{"formula": "monoclinic Nb10V", "sg": "C2/m, no. 12", "xc": "r2SCAN meta-GGA", "average V-site bond length (8 nearest neighbors) [Å]": 2.808}